formula & space group & system & functional & ordering energy ΔE$_{ord}$ (CE trained on ML potential energies) [meV/atom] \\
\hline
Sn4Sb3 & R-3m & pair: Sb Sn & PET-MAD, in a cluster expansion on structures that the potential relaxed and DFT didn't & 59 \\